Computed values

Zn₂Al₂S₂Se₃ [P3̄m1]; DFT (LDA); V/N 20.3 Å³/atom
ordered Sc₀.₆In₀.₂Ga₀.₂N [Imm2]; DFT-PBEsol; V/N 11.1 Å³/atom
LiHg₂TlSe₂S₂ [C2]; optB88-vdW; V/N 27.6 Å³/atom
SnGe3S8 [P1]; rev-vdW-DF2; V/N 25.6 Å³/atom
NaRb2TlF6 [R-3], -1.5% biaxial strain in the (0001) plane; TM; V/N 16.6 Å³/atom
V₂CAl [R3̄m]; DFT (LDA); V/N 11.6 Å³/atom
RbNaMg2As2 [P4mm]; DFT-PBEsol; V/N 26.3 Å³/atom
Ga2Al2Te5Se [Cm]; MACE-MPA-0+D3(BJ) (machine-learned potential); V/N 27.4 Å³/atom
Ba₂CuAu [P6₃/mmc], +0.75% uniaxial deformation along [11̄00]; CHGNet 0.3.0 (machine-learned potential); V/N 38.5 Å³/atom
ordered InAs₀.₈Sb₀.₂ [R3m]; DFT (LDA); V/N 28.8 Å³/atom
LaBi₂O₄Br [P4/mmm]; PET-MAD-S 1.6 (machine-learned potential); V/N 18.6 Å³/atom
Hg2GeTe4 [I-4]; DFT-HSE06; V/N 33.5 Å³/atom
CaLi2In [Fm-3m]; WC; V/N 21.6 Å³/atom
Ga5PAs3Sb [Imm2]; DFT-HSE06; V/N 23.5 Å³/atom
ScZrIn [I4mm]; DFT-HSE06; V/N 22.9 Å³/atom
W2Ta [Cmcm]; DFT-PBEsol; V/N 16.2 Å³/atom